First-principles data

With r²SCAN ΔSCF, we obtain for the O atom (of those within 4 Å) whose 1s level changes most at interstitial H (charge -1) in amorphous Ga-Zn-O with Ga:Zn = 1:2 (remark: not checked against measurements; a learned potential made the glass; without the cell's charged background, about 0.2 eV higher per unit of positive charge; some sites include a lasting rearrangement of the glass; most sites probably have a lower form) an O 1s BE shift vs. the defect-free film's O mean (average of 29 sites) of -0.29 eV, a lowest O 1s core-level shift among 29 sites, relative to the mean O 1s binding energy of the defect-free film of -1.24 eV, an O 1s chemical shift with respect to the average O 1s binding energy in the defect-free film, highest of 29 sites of 0.56 eV, an O 1s XPS binding energy shift from the oxygen average of the defect-free film, mean of the 6 sites coordinated to 2 Ga and 1 Zn of -0.22 eV, an O 1s XPS binding energy shift from the oxygen average of the defect-free film, mean of the 8 sites coordinated to 1 Ga and 2 Zn of -0.38 eV and an O 1s XPS binding energy shift from the oxygen average of the defect-free film, mean of the 6 sites coordinated to 1 Ga and 3 Zn of -0.09 eV.